DFT results

compound	case	theory	remark	doping energy per Be atom, wurtzite BeO source and m-ZrO2 sink [eV per Be]	absolute difference in vacuum-level step between the doped and undoped films [eV]
a free-standing (100) film of 6 cation layers cut from polar orthorhombic (Pca21) ZrO2	polar axis c, 1×2 cell, bare, doped with 1 Be for Zr and 1 O vacancy per 51 Å² cell, dopants in the middle layers	PBEsol on r2SCAN+rVV10 geometries	not checked against measurements; the doped film is only metastable; includes a rearrangement of a face	2.118	0.19